First-principles data

Crystal  Symmetry  Case  Method  Remark  Electrical conductivity normalized to the bulk value for the same constant relaxation time
scandium trialuminide  Pm-3m  free-standing (111) slab, 0.71 nm thick,, 3 atomic layers, with 3.5 Cl atoms/nm² adsorbed in an ordered layer on the top face, 300 K, current along [10-1]  r²SCAN  not checked against measurements  0.210